{"formula": "CsGeI3", "sg": "R3m, No. 160", "xc": "r²SCAN+rVV10", "remark": "without LO-TO splitting", "ω_max(Γ) [cm-1]": 134}
{"formula": "Ba2GdCl7", "sg": "P21/c", "xc": "r²SCAN+rVV10", "averaged Ba self-IFC [N/m]": 66, "averaged Gd self-IFC [N/m]": 150, "averaged Cl self-IFC [N/m]": 60}
{"formula": "SrSi2B2O8", "sg": "Pnma, No. 62", "case": "absolute temperature 600 K", "xc": "r2SCAN meta-GGA", "lattice contribution to the thermal conductivity [W/m·K]": 3.2, "phonon thermal conductivity of the isotopically pure crystal [W/m·K]": 3.3, "lattice thermal conductivity of a polycrystal with 100 nm grains [W/m·K]": 2.8, "phononic thermal diffusivity [mm²/s]": 1.0, "constant-volume heat capacity [MJ/(m³ K)]": 3.09, "heat-capacity-weighted relative anharmonic linewidth (% of phonon frequency)": 2.6}
{"formula": "CaIn2P2", "sg": "P63/mmc", "xc": "r2SCAN meta-GGA", "CBM shift per unit temperature at 300 K excluding lattice expansion [meV/K]": -0.20, "zero-point renormalization of the conduction band minimum at fixed lattice parameters [meV]": -35, "fixed-lattice ΔE_CBM(300 K) [meV]": -76}
{"formula": "CaMgIn2", "sg": "Fm-3m", "xc": "r2SCAN meta-GGA", "remark": "may be too low, without LO-TO splitting", "largest phonon frequency in the Brillouin zone [cm-1]": 205}
{"formula": "VSe3", "sg": "P2_1/m, No. 11", "case": "absolute temperature 600 K", "xc": "r²SCAN+rVV10", "frequency below which phonons contribute 50% of κL in 100 nm grains [cm-1]": 48, "frequency below which phonons contribute 90% of κL in 100 nm grains [cm-1]": 111}
{"formula": "GaScCa2S5", "sg": "Cmc2_1, No. 36", "case": "hole carriers", "xc": "r²SCAN + SOC", "Seebeck coefficient (1e+18 cm⁻³ doping, 900 K) [μV/K]": 730, "Seebeck coefficient (1e+19 cm⁻³ doping, 900 K) [μV/K]": 532, "Seebeck coefficient (1e+20 cm⁻³ doping, 900 K) [μV/K]": 336, "Seebeck coefficient (1e+21 cm⁻³ doping, 900 K) [μV/K]": 160}
{"formula": "CaZrV2O8", "sg": "I-4m2", "xc": "r2SCAN meta-GGA", "energy above the convex hull [meV per atom]": 0.0, "E_coh per atom [eV/atom]": 6.39, "density [g/cm^3]": 3.97}
{"formula": "Rh3Te4", "sg": "C2/m, No. 12", "xc": "r2SCAN meta-GGA", "averaged Rh self-IFC [N/m]": 120, "averaged Te self-IFC [N/m]": 133}
{"formula": "Ag3Sc(PO4)2", "sg": "C2/m", "xc": "HSE06 hybrid DFT", "clamped-ion dielectric permittivity ε(∞)": 3.47, "real part of the refractive index": 1.86, "optical birefringence": 0.075, "sub-bandgap reflectance": 0.091, "electronic part of the polarisability (αel) [Å³ per formula unit]": 19.1}
{"formula": "Pt2Ge", "sg": "I4/mmm, No. 139", "xc": "r2SCAN meta-GGA", "Tc (μ* = 0.10) [K]": 0.00, "Tc (μ* = 0.16) [K]": 0.00}
{"formula": "LiNbO3-type ScFeO3", "case": "absolute temperature 600 K", "xc": "r²SCAN+U", "lattice contribution to the thermal conductivity [W/m·K]": 5.8, "phonon thermal conductivity of the isotopically pure crystal [W/m·K]": 5.8, "lattice thermal conductivity of a polycrystal with 100 nm grains [W/m·K]": 4.5, "phononic thermal diffusivity [mm²/s]": 1.7, "constant-volume heat capacity [MJ/(m³ K)]": 3.54, "heat-capacity-weighted relative anharmonic linewidth (% of phonon frequency)": 4.1}